Task: estimate the HSE06 hybrid DFT result for LaY2AlO6 (Pmn21) (on the lattice of LaLu2AlO6).
Answer: calculated smallest direct gap 5.609 eV